formula & case & functional & remark & stable charge q for EV ≤ EF ≤ EC of Si [e] \\
\hline
regular Si-Si bond with added NH near the interface of SiO2 on Si(001) (model 3) & 1.6 Å into the Si from interface 1 & r²SCAN & one site in one model; shallow levels aren't counted; a lower structure may be missing & 0.00 \\